formula; space group; functional; calculated lowest direct band-gap energy E_dir [eV]
SrPtWO6; P312; DFT-LDA; 1.867